Compound & Case & Functional & Remark & Total electron-impact ionization cross section Q$_{ion}$(8 eV) [Å²] & Total electron-impact ionization cross section Q$_{ion}$(10 eV) [Å²] & Total electron-impact ionization cross section Q$_{ion}$(12 eV) [Å²] & Total electron-impact ionization cross section Q$_{ion}$(15 eV) [Å²] & Total electron-impact ionization cross section Q$_{ion}$(20 eV) [Å²] & Total electron-impact ionization cross section Q$_{ion}$(30 eV) [Å²] \\
\hline
gaseous Pd(MeCp)(allyl) & name: (allyl)(methylcyclopentadienyl)palladium & binary-encounter-Bethe (BEB) theory on Hartree-Fock orbitals with an ωB97M-V threshold & not checked against measurements & 0.306 & 1.36 & 2.44 & 4.84 & 10.1 & 18.0 \\
gaseous Cu(nacnac)(CNMe) & name: (N,N'-dimethyl-2,4-pentanediiminato)(methyl isocyanide)copper & binary-encounter-Bethe (BEB) theory on Hartree-Fock orbitals with an ωB97M-V threshold & not checked against measurements & 0.694 & 1.49 & 2.47 & 4.58 & 10.1 & 19.0 \\